We ran DFT-LDA on Ca3GaO (Pm-3m) and found that its DOS near EF (about ±0.4 eV) is 0.590 states/eV per atom.
When Nb2WB6 (R-3m) is calculated with OFR2, the DOS near EF (about ±0.4 eV) is 0.390 states/eV per atom.
We ran MS2 on Ca3W2N6 (I4/mmm) (-3.6% biaxial strain in the (001) plane) and found that its DOS near EF (about ±0.4 eV) is 0.101 states/eV per atom.
We ran r²SCAN+D3(BJ) on Hf3TeSe (Cmcm) and found that its DOS near EF (about ±0.4 eV) is 0.391 states/eV per atom, its maximum zone-centre phonon frequency ω_max of the modelled cell is 200.1 cm-1 and its ΔH_mix relative to Hf3Te2 (I4/mmm) and Hf3Se2 (I4/mmm) is 11.55 meV/atom.
We ran DFT (PBEsol) on La4SnGe3 (Cm) and found that its DOS near EF (about ±0.4 eV) is 0.795 states/eV per atom, its Hill shear modulus is 37.76 GPa, its E_VRH is 95.38 GPa, its maximum zone-centre phonon frequency ω_max of the modelled cell is 172.9 cm-1, its ΔH_mix relative to LaSn (Cmcm) and LaGe (Cmcm) is 22.29 meV/atom and its Poisson's ratio (Voigt–Reuss–Hill average) is 0.263.
When 2H-gold is calculated with r2SCAN meta-GGA, the DOS near EF (about ±0.4 eV) is 0.304 states/eV per atom.
When La2PtGe3 (Pmm2) is calculated with HSE06 hybrid DFT, the DOS near EF (about ±0.4 eV) is 0.352 states/eV per atom.
When NbCr2C2N (Amm2) is calculated with DFT (PBEsol), the DOS near EF (about ±0.4 eV) is 0.371 states/eV per atom.
We ran HSE06 hybrid DFT on InAuCu2Sn8 (I4/mmm) and found that its DOS near EF (about ±0.4 eV) is 0.380 states/eV per atom.
When Hf3Ti3Mo2Ga4 (C2/m) is calculated with vdW-DF2, the DOS near EF (about ±0.4 eV) is 0.550 states/eV per atom.
When C7Si9 (R3m) is calculated with HSE06 hybrid DFT, the DOS near EF (about ±0.4 eV) is 0.181 states/eV per atom.
We ran r2SCAN meta-GGA on Sr2Ag4AlPbGe2 (C2) and found that its DOS near EF (about ±0.4 eV) is 0.325 states/eV per atom, its maximum zone-centre phonon frequency ω_max of the modelled cell is 269.5 cm-1 and its ΔH_mix relative to SrAg2PbGe (Imm2) and SrAg2AlGe (Imm2) is -6.523 meV/atom.
When BaPdZnGa (Cm) is calculated with DFT (PBEsol), the DOS near EF (about ±0.4 eV) is 0.598 states/eV per atom.
We ran SG4 on Nb2Co2NiAl (P2/m) and found that its DOS near EF (about ±0.4 eV) is 0.875 states/eV per atom.
When Mg2LaYPd2Si4 (C222) is calculated with r2SCAN meta-GGA, the DOS near EF (about ±0.4 eV) is 0.240 states/eV per atom, the maximum zone-centre phonon frequency ω_max of the modelled cell is 447.0 cm-1 and the ΔH_mix relative to MgLaPdSi2 (I-4m2) and MgYPdSi2 (I-4m2) is 9.646 meV/atom.
When Ta7NbMo4 (I4/mmm) is calculated with DFT (PBEsol), the DOS near EF (about ±0.4 eV) is 0.923 states/eV per atom, the Hill shear modulus is 69.82 GPa, the E_VRH is 190.0 GPa, the maximum zone-centre phonon frequency ω_max of the modelled cell is 230.7 cm-1, the ΔH_mix relative to Ta2Mo (P4/mmm) and Nb2Mo (P4/mmm) is 5.409 meV/atom and the Poisson's ratio (Voigt–Reuss–Hill average) is 0.361.